Simulation summary

strontium silver technetium oxide (Sr2AgTcO6) (P2_1/c, #14) by DFT-r2SCAN → mass density 5.76 g/cm³, ΔE vs. competing phases 17 meV per atom, cohesion energy 5.01 eV per atom
sodium tetratitanate (C2/m, #12) by DFT-r2SCAN → mass density 3.63 g/cm³, ΔE vs. competing phases 14 meV per atom, cohesion energy 6.17 eV per atom
GeO3Sn (R-3, #148) by DFT-r2SCAN → mass density 5.15 g/cm³, cohesion energy 4.80 eV per atom
vanadium molybdenum oxide (V2Mo2O11) (Pmmn, #59) by r2SCAN+rVV10 → mass density 4.25 g/cm³, ΔE vs. competing phases 34 meV per atom, cohesion energy 5.80 eV per atom
Al2SeTe2 (Cmc2_1, #36) by r2SCAN+rVV10 → mass density 4.35 g/cm³, ΔE vs. competing phases 52 meV per atom, cohesion energy 3.67 eV per atom
BaN4ScThZr (P2/m, #10) by DFT-r2SCAN → mass density 7.57 g/cm³, cohesion energy 6.19 eV per atom, total DOS at the Fermi energy 0.27 per eV per atom
Tb5SiSe4 (I4/m) by DFT-r2SCAN → mass density 7.77 g/cm³, ΔE vs. competing phases 1 meV per atom, total DOS at the Fermi energy 0.37 per eV per atom
lutetium molybdenum oxide (LuMoO3) (Pnma, #62) by DFT-r2SCAN → mass density 8.94 g/cm³, ΔE vs. competing phases 133 meV per atom, cohesion energy 6.43 eV per atom
rubidium platinum telluride (Rb6PtTe2) (Immm, #71) by r2SCAN+rVV10 → mass density 3.81 g/cm³, ΔE vs. competing phases 68 meV per atom, cohesion energy 2.56 eV per atom
rubidium silver phosphide (Rb5AgP2) (P6_3/mmc, #194) by DFT-r2SCAN → mass density 3.36 g/cm³, ΔE vs. competing phases -6 meV per atom, cohesion energy 2.03 eV per atom
cobalt monogermanide (P6/mmm, #191) by DFT-r2SCAN → mass density 8.11 g/cm³, cohesion energy 4.37 eV per atom, total DOS at the Fermi energy 0.328 per eV per atom; vs lab value: CoGe (Ni3Sn4 type, C2/m): density = 8.24 g/cm³ (pycnometric)
scandium silicide (Sc3Si2) (P4/mbm, #127) by DFT-r2SCAN → mass density 3.27 g/cm³, ΔE vs. competing phases 54 meV per atom, cohesion energy 5.05 eV per atom, total DOS at the Fermi energy 0.75 per eV per atom
lithium bismuthate (Pccn, #56) by DFT-r2SCAN → mass density 7.46 g/cm³, ΔE vs. competing phases -6 meV per atom, cohesion energy 3.82 eV per atom
W18C18H (P-6m2, #187), spin-unpolarized by DFT-r2SCAN → mass density 15.52 g/cm³, cohesion energy 7.80 eV per atom, total DOS at the Fermi energy 0.092 per eV per atom
strontium monoxide (R-3m, #166) by DFT-r2SCAN → mass density 5.03 g/cm³, ΔE vs. competing phases 39 meV per atom, cohesion energy 5.25 eV per atom; vs lab value: SrO (Fm-3m): cohesive energy = 5.205 eV per atom; SrO (cubic, Fm-3m): density = 5.1 g/cm³ (298 K)
Ca2LaTaO6 (R3) by DFT-r2SCAN → mass density 5.90 g/cm³, cohesion energy 6.74 eV per atom
WC-type niobium(III) nitride (P-6m2, #187) by DFT-r2SCAN → mass density 8.17 g/cm³, ΔE vs. competing phases 6 meV per atom, cohesion energy 6.94 eV per atom, total DOS at the Fermi energy 0.08 per eV per atom; vs lab value: NbN (NaCl type, Fm-3m): cohesive energy = 7.405 eV per atom; NbN (hexagonal): density = 8.4 g/cm³
Al3MgNa6O12ScSn (C2, #5) by DFT-r2SCAN → mass density 3.98 g/cm³, ΔE vs. competing phases 47 meV per atom, cohesion energy 5.12 eV per atom
tantalum aluminum carbide (Ta3Al3C) (Fd-3m, #227) by DFT-r2SCAN → mass density 10.45 g/cm³, ΔE vs. competing phases 49 meV per atom, cohesion energy 6.50 eV per atom, total DOS at the Fermi energy 0.39 per eV per atom
Y5MgAl3 (P63/mcm) by DFT-r2SCAN → mass density 3.94 g/cm³, ΔE vs. competing phases 29 meV per atom, cohesion energy 4.01 eV per atom, total DOS at the Fermi energy 0.80 per eV per atom
BaCaAl4Si4O16 (P-1) by DFT-r2SCAN → mass density 3.05 g/cm³, ΔE vs. competing phases 19 meV per atom, cohesion energy 6.42 eV per atom
Cu7InAl6O14 (R-3) by DFT-r2SCAN → mass density 5.39 g/cm³, ΔE vs. competing phases 36 meV per atom, cohesion energy 5.37 eV per atom
MnIrGa intermetallic (P6_3/mmc, #194) by DFT-r2SCAN → mass density 12.06 g/cm³, ΔE vs. competing phases 20 meV per atom, cohesion energy 4.83 eV per atom, total DOS at the Fermi energy 0.35 per eV per atom
AgF2HI2K2 (C222_1, #20) by r2SCAN+rVV10 → mass density 4.15 g/cm³, ΔE vs. competing phases 29 meV per atom, cohesion energy 3.20 eV per atom
hafnium thallium carbide (Hf3Tl2C2) (R-3m, #166) by DFT-r2SCAN → mass density 13.05 g/cm³, ΔE vs. competing phases 105 meV per atom, cohesion energy 6.14 eV per atom, total DOS at the Fermi energy 0.48 per eV per atom
Rb2Na intermetallic (P6_3/mmc, #194) by r2SCAN+rVV10 → mass density 1.48 g/cm³, ΔE vs. competing phases 63 meV per atom, cohesion energy 0.87 eV per atom, total DOS at the Fermi energy 0.71 per eV per atom
Co6NbTe4 (P4/mmm) by DFT-r2SCAN → mass density 7.33 g/cm³, ΔE vs. competing phases 327 meV per atom, cohesion energy 3.87 eV per atom, total DOS at the Fermi energy 0.51 per eV per atom
O7S2Si4 (C2, #5) by DFT-r2SCAN → mass density 2.24 g/cm³, ΔE vs. competing phases 55 meV per atom
α-Cu3V2O8 (P-1) by r2SCAN+U → mass density 4.50 g/cm³, ΔE vs. competing phases 6 meV per atom; vs lab value: density = 4.5 g/cm³ (mcbirneyite, calculated from X-ray cell)
ReAu11Bi6Sb12Te6 (P-3) by DFT-r2SCAN → mass density 10.18 g/cm³, ΔE vs. competing phases 97 meV per atom, cohesion energy 2.87 eV per atom, total DOS at the Fermi energy 0.37 per eV per atom
PtTi9O20 (P21212) by DFT-r2SCAN → mass density 5.09 g/cm³, ΔE vs. competing phases 16 meV per atom, cohesion energy 6.53 eV per atom
vanadium platinum carbide (V2Pt2C) (P-3m1, #164), spin-unpolarized by DFT-r2SCAN → mass density 13.46 g/cm³, cohesion energy 6.23 eV per atom, total DOS at the Fermi energy 0.775 per eV per atom